Q: What does HSE06 on r2SCAN geometries give for an In atom (bonded to 6 O; 2.83 Å from the defect) at interstitial H (charge -1; as a hydroxyl; nearest metals In at 2.4 Å, In at 2.5 Å, Zn at 2.6 Å, In at 2.7 Å and In at 2.8 Å) in amorphous oxide of In and Zn in the atomic ratio 2:1 (remark: such values missed their lab check, which had only other elements; a learned potential made the glass; it may ionize in a larger cell; metals trap two of the electrons, and in HSE06 such forms are almost never as stable as charge +1; includes a lasting rearrangement of the glass)?
A: The ¹¹⁵In NMR quadrupolar coupling parameter C_Q is 168 MHz.